Calculated properties

[r2SCAN+rVV10] initially clean amorphous HfO2 after adsorption of 7.5 HCl/nm², periodic surface cell, 1.20 nm² in area (remark: a rebuilt layer, which a real surface needn't reach; one patch of a glass that a learned potential made): mean Bader charge before the modification (surface Hf bonded to 1 Cl of the added atoms) = 2.67 e, mean Bader charge after the modification (surface Hf bonded to 1 Cl of the added atoms) = 2.69 e, mean length of the intact back bonds to O before the modification (surface Hf bonded to 1 Cl of the added atoms) = 2.138 Å, mean length of the intact back bonds to O after the modification (surface Hf bonded to 1 Cl of the added atoms) = 2.143 Å
[PBEsol ΔSCF on r2SCAN+rVV10 geometries] (101) surface of α-cristobalite SiO2 with a single-silanol density of 4.9 nm⁻², O atom (in Cl3H3HfO4Ta; bonded to H and Ta; donating an H bond to O) of the adsorbed product of the step Ta-O-H* + HfCl4 → Ta-O-HfCl3* + HCl (earlier: TaCl5 binds at O-H and loses Cl as HCl, then H2O replaces the grafted group's Cl with OH, releasing HCl (four times)), adsorbed at a surface density of 0.61 × 10¹⁴ per cm² (remark: its lab check passed, but had no case like this; the product may have lower forms): core-level O 1s binding energy (from the vacuum level of the adsorbate-free surface, calibrated to one measured line) = 537.48 eV, core-level O 1s binding-energy shift (relative to the substrate's own line) = -0.46 eV
[ωB97X-D3(BJ)] gas-phase reaction Si(CH3)3(OCH3) + cyclo[NHSiH2NHSiH2] → Si(CH3)3(cyclo[NSiH2NHSiH2]) + CH3OH, second reactant: a molecular model of a silazane ring of two Si; surface modeled: silicon nitride: Si-N distance (new bond in the first product) = 1.73 Å, Si-N Mayer bond order (new bond in the first product) = 1.06, Hirshfeld charge on the Si at the reaction site in the first product = 0.43 e, H-O distance (new bond in the second product) = 0.96 Å, H-O Mayer bond order (new bond in the second product) = 0.98
[CCSD(T)//ωB97X-D3(BJ)] dissociative (e,2e) reaction of gas-phase PO2F leading to neutral POF and the O⁺ ion (remark: not checked against measurements): thermochemical threshold energy at 0 K = 18.16 eV